First-principles data

Compound & System & Theory & Remark & Result \\
\hline
amorphous SiO2 with 4.1 OH per nm² & reaction O-H* + Ru(EtCp)(dmpd) → O-Ru(EtCp)* + Hdmpd (Ru(EtCp)(dmpd) = (2,4-dimethylpentadienyl)(ethylcyclopentadienyl)ruthenium), 1.45 nm² cell, gas at 10 Pa & transition-state theory on rev-vdW-DF2//r2SCAN+rVV10 & not checked against measurements; one patch of a glass that a learned potential made; the slab has a lower form & Ea,des of the gaseous product at 250 °C (Arrhenius) 1.70 eV; log10 of the first-order rate constant for desorption of the gaseous product in s⁻¹ at 250 °C 3.3 \\
amorphous HfO2 surface bearing 6.7 OH groups per nm² & reaction Mo(C6H6)2 → Mo(C6H6)* + C6H6, 1.19 nm² cell, gas at 10 Pa & transition-state theory on r2SCAN+rVV10 & not checked against measurements; one patch of a glass that a learned potential made & Ea,des of the gaseous product at 250 °C (Arrhenius) 0.44 eV; log10 of the attempt frequency for desorption of the volatile product in s⁻¹ at 250 °C 15.1; log10 of the first-order rate constant for desorption of the gaseous product in s⁻¹ at 250 °C 10.8 \\
amorphous Si3N4 with 4.3 NH2 and 4.3 NH per nm², carrying the product of N-H* + Ru(C6H6)(chd) → N-Ru(C6H6)(chd·H)* & reaction Ru(C6H6)(chd·H)* + H2 → Ru(chd·H)(H2)* + C6H6 (with the co-reactant's H-H bond parted), 1.16 nm² cell, gas at 10 Pa & transition-state theory on optB88-vdW//r2SCAN+rVV10 & not checked against measurements; its edge-sharing tetrahedra may be unusually reactive; one patch of a glass that a learned potential made; the precursor's own reaction is doubtful; the slab has a lower form & Ea,des of the gaseous product at 250 °C (Arrhenius) 0.93 eV; log10 of the first-order rate constant for desorption of the gaseous product in s⁻¹ at 250 °C 7.3 \\